First-principles data

HSE gives the Ti-Pt-Sn compound TiPt<sub>6</sub>Sn (space group #123) a calculated band gap E<sub>g</sub> of 0.00 eV. HSE predicts that stannite Cu2ZnGeSe4 (space group I-42m) (+3% uniaxial strain along [110]) has a calculated band gap E<sub>g</sub> of 0.76 eV. Measurements on unstrained Cu2ZnGeSe4 (phase not stated) find a band gap of 1.6 eV (direct).